{"formula": "argutite (GeO2)", "case": "interstitial F, under the most favourable growth conditions for the dopant, Δμ_F = -2.36 eV relative to the elemental phase", "xc": "r²SCAN with HSE06 band edges", "remark": "a lower state may be missing; not checked against measurements", "defect formation energy at the valence band maximum (q = +1) [eV]": 3.17, "defect formation energy at the valence band maximum (q = 0) [eV]": 5.69, "defect formation energy at the valence band maximum (q = -1) [eV]": 7.73, "formation energy with the Fermi level at midgap [eV]": 5.05}
{"formula": "4H-SiC", "case": "Ba incorporated on the Si sublattice, substitutional 2a site bonded to 4 C, mean bond length at the site 1.88 Å, atoms exchanged with the pure elemental phases", "xc": "HSE06", "remark": "not checked against measurements", "defect formation energy at the valence band maximum (q = -2) [eV]": 12.76}
{"formula": "monoclinic GaAl7N8", "sg": "#8", "case": "Ta incorporated on the Al sublattice, at the 4b lattice site of an ordered alloy, with 4 nitrogen neighbours averaging 1.89 Å from the site, grown to favour this defect most, with tantalum at a chemical potential of -1.4 eV and aluminum at -1.96 eV, taking the pure elements as zero", "xc": "r²SCAN with HSE06 band edges", "remark": "the defect may not keep this charge in a larger cell; an unsure finite-size correction; not checked against measurements", "defect formation energy at the valence band maximum (q = -3) [eV]": 20.46}
{"formula": "α-Si3N4", "sg": "P31c", "case": "Ta on Si's site, on the 6c site with 4 N neighbours at a mean 1.74 Å, with the pure elements as reservoirs", "xc": "HSE06", "remark": "a hybrid suits this metal reservoir poorly; not checked against measurements", "defect formation energy at the valence band maximum (q = -4) [eV]": 23.68}
{"formula": "diamond cubic Si", "sg": "#227", "case": "interstitial Cr, under the most favourable growth conditions for the dopant, Δμ_Cr = -0.79 eV relative to the elemental phase", "xc": "r²SCAN with HSE06 band edges", "remark": "a lower state may be missing; the defect may not keep this charge in a larger cell; an unsure finite-size correction", "defect formation energy at the valence band maximum (q = +3) [eV]": 2.77}
{"formula": "zinc-blende GaSb", "case": "Er incorporated on the Ga sublattice, dopant-favourable growth limit, (Δμ_Er, Δμ_Ga) = (-2.23, 0) eV with respect to the elements", "xc": "r²SCAN+rVV10 with HSE06 band edges", "remark": "an unsure finite-size correction; the guest's 4f shell is frozen; not checked against measurements", "defect formation energy at the valence band maximum (q = +2) [eV]": 2.90, "defect formation energy at the valence band maximum (q = 0) [eV]": 2.21, "defect formation energy at the valence band maximum (q = -1) [eV]": 3.34, "defect formation energy at the valence band maximum (q = -2) [eV]": 4.73, "formation energy with the Fermi level at midgap [eV]": 2.21}
{"formula": "zinc-blende AlAs", "case": "Mn incorporated on the Al sublattice, dopant-favourable growth limit, (Δμ_Mn, Δμ_Al) = (-0.51, -0.73) eV with respect to the elements", "xc": "r²SCAN with HSE06 band edges", "remark": "not checked against measurements", "defect formation energy at the valence band maximum (q = 0) [eV]": 1.09, "defect formation energy at the valence band maximum (q = -1) [eV]": 1.80, "formation energy with the Fermi level at midgap [eV]": 0.75}
{"formula": "monoclinic InAl7N8", "sg": "#8", "case": "Si incorporated on the N sublattice, alloy with ordered site occupancy, 2a crystallographic site with 4 adjacent aluminum atoms, 1.94 Å away on average, μ_i set to the energy per atom of each pure element", "xc": "HSE06", "remark": "an unsure finite-size correction; not checked against measurements", "defect formation energy at the valence band maximum (q = +5) [eV]": -0.33}
{"formula": "m-HfO2", "case": "interstitial Co, Δμ_i = 0 for all elements, relative to the elemental phases", "xc": "HSE06", "remark": "a lower state may be missing; a hybrid suits this metal reservoir poorly; not checked against measurements", "defect formation energy at the valence band maximum (q = -1) [eV]": 8.66}
{"formula": "2H-MoS2", "case": "Sr incorporated on the Mo sublattice, dopant-favourable growth limit, (Δμ_Sr, Δμ_Mo) = (-4.94, -2.97) eV with respect to the elements", "xc": "r²SCAN+rVV10 with HSE06 band edges", "remark": "a lower state may be missing; not checked against measurements", "defect formation energy at the valence band maximum (q = -1) [eV]": 7.11, "defect formation energy at the valence band maximum (q = -2) [eV]": 8.04, "formation energy with the Fermi level at midgap [eV]": 6.37}
{"formula": "ZrO2", "sg": "Pca21", "case": "Ba on Zr's site, in the growth that favours it most, with chemical potentials relative to the elements of -5.69 eV for Ba and -8.99 eV for Zr", "xc": "r²SCAN with HSE06 band edges", "remark": "not converged with the cell's size; not checked against measurements", "defect formation energy at the valence band maximum (q = +4) [eV]": 1.71, "defect formation energy at the valence band maximum (q = +3) [eV]": 3.12, "defect formation energy at the valence band maximum (q = +1) [eV]": 4.07, "defect formation energy at the valence band maximum (q = -2) [eV]": 8.02, "formation energy with the Fermi level at midgap [eV]": 2.52}
{"formula": "h-BN", "case": "interstitial Pt, under the most favourable growth conditions for the dopant, Δμ_Pt = 0 eV relative to the elemental phase", "xc": "r²SCAN+rVV10 with HSE06 band edges", "remark": "a lower state may be missing; an unsure finite-size correction; not checked against measurements", "defect formation energy at the valence band maximum (q = +2) [eV]": 2.56}